Calculated properties

β-Si3N4(0001) with 6.0 NH2 and 6.0 NH per nm², reaction N-H* + Al(iBu)3 → N-Al(iBu)2* + isobutane (first ligand exchange), 1.50 nm² cell by r²SCAN+rVV10 → newly formed Al–N bond distance in the final state 1.78 Å
α-cristobalite SiO2(101) with 4.9 single silanols per nm², reaction O-AlMe(OiPr)* + N2H4 → O-Al(OiPr)(NHNH2)* + CH4 (co-reactant's ligand exchange; following O-H* + AlMe2(OiPr) → O-AlMe(OiPr)* + CH4; the grafted Al is bonded to one O and one OH of the surface), 1.63 nm² cell by r²SCAN+rVV10 → newly formed Al–N bond distance in the final state 1.80 Å